Pu3ScRb4Se8 (R-3m)
functional: r²SCAN+rVV10
magnitude of the spin contribution to the plutonium magnetic moment in the presence of SOC: 4.65 Bohr magnetons
total spin mag. moment incl. SO coupling: 14.56 μB per formula unit